- Rh$_{2}$Au$_{2}$Ge$_{2}$Se$_{7}$S [#8]: HSE06 volumetric mass density 7.508 g/cc, mean NN distance 2.455 Å, cell parameter a 12.76 Å, lattice parameter b 7.527 Å, lattice parameter c 7.516 Å, β (conventional cell) 125.4 °
- Zn$_{3}$Cd$_{2}$S$_{2}$Te$_{3}$ [#160], (11$\bar{2}$0)-oriented surface, 4.2 Å film: r²SCAN ionization potential 5.9 eV
- K2Al2O3F2 [C2/m], Ga substituting for Al, 25% Ga: r²SCAN theoretical largest eigenvalue gap in the neighborhood of the Fermi level 4.564 eV, theoretical occupied-unoccupied gap 4.564 eV
- Ba2Pd6GaAs [R-3m], neutral Ga interstitial, 30-atom cell: SOGGA near-Fermi-level density of states (DOS, window half-width ≈ 0.4 eV) 0.358 states/eV per atom
- B20 AlPt, aluminum-site iridium, 1 in 32: r2SCAN+D3(BJ) ΔE$_{sub}$ 3.5 eV
- Ti4RuFe3 [P4/mmm], (110) surface, 8.4 Å film: r²SCAN surface energy γ 2.9 J m⁻²
- In5AlPSb5 [P1], neutral In vacancy (site 5 of 5), 36-atom cell, from the pure elements: HSE06 (remark: doubtful: it includes the strain energy of another functional's geometry) ΔE$_{f}$ 2.9 eV
- Sr3Pt4Ge2 [C2/m], Ba substituting for Sr (12-fold site), 1 in 9: HSE06 near-Fermi-level density of states (DOS, window half-width ≈ 0.4 eV) 0.340 states/eV per atom
- Ga$_{2}$Fe$_{2}$S$_{5}$ [#194], atomically thin sheet, 2 layers: HISS (remark: not the ground state; doubtful) EA 3.3 eV
- Hf3ZrS8 [R-3m]: rev-vdW-DF2 formation enthalpy -1.7 eV per atom
- Ce2Ru2Al, (010) film, about 10 Å thick: r²SCAN near-Fermi-level density of states (DOS, window half-width ≈ 0.2 eV) 2.402 states/eV per atom
- RhTa$_{3}$Zr$_{5}$ [#44]: r²SCAN average volume per atom 20 Å^3/atom
- Ni$_{12}$Co$_{3}$Fe [#38]: SevenNet-0 (machine-learned potential) bulk modulus 206 GPa
- Zn$_{2}$MgF$_{6}$ [#162], (10$\bar{1}$0)-oriented surface, 17.7 Å film: r2SCAN+D4 ionization potential 8.0 eV
- Sn$_{3}$O$_{4}$ (tritin tetroxide) [#55], (100)-oriented surface, 7.3 Å film: HSE06 ionization potential 5.8 eV
- Zn$_{3}$Mg$_{3}$Se$_{5}$O [#155]: MACE-MPA-0+D3(BJ) (machine-learned potential) average volume per atom 21 Å^3/atom